DFT results

Compound & Symmetry & Case & Method & Remark & Result \\
\hline
diamond (C) & - & substitutional germanium neighboring substitutional nitrogen, charge 0, spin 1/2, about Cs symmetry, nucleus: C with 4 C at 1.53 to 1.55 Å, 2.34 Å from the atom with the most spin, mean of 2 alike & DD-PBE0 on HSE06 geometries & - & isotropic ¹³C hyperfine coupling constant 40.2 MHz; ¹³C anisotropic hyperfine parameter b (A∥ = a + 2b) 3.32 MHz; N↑ − N↓ in the atom's Voronoi cell 0.032 electrons \\
4H-SiC & P63mc & Cl on C's site next to Ti on Si's site, 4H polytype, charge 0, spin 1/2, on the quasi-cubic site of C and the quasi-cubic site of Si, about Cs symmetry, nucleus: C with 3 Si at 1.84 to 1.87 Å and 1 Ti at 1.96 Å, 1.96 Å from the atom with the most spin & r²SCAN on HSE06 geometries & the ground state is unsure; in a test radical the isotropic part was over 25% off the all-electron value & isotropic ¹³C hyperfine coupling constant -10.2 MHz; ¹³C anisotropic hyperfine parameter b (A∥ = a + 2b) 0.48 MHz \\